Calculated properties

Crystal	Case	Theory	Remark	Energy of the transition state relative to the neutral dangling bond alone and H2S in the gas [eV]	Energy of the final state relative to the neutral dangling bond alone and H2S in the gas [eV]
a Si dangling bond (backed by two Si and one O) near the interface of SiO2 on Si(001)	1.2 Å into the Si from interface 1, total charge 0, reaction: Si• + H2S → Si-SH + H	LC-ωPBE	one path at one site in one model; the bonds that change differ from those named; the released atom ends up bonded, not free; not checked against measurements	0.80	-0.64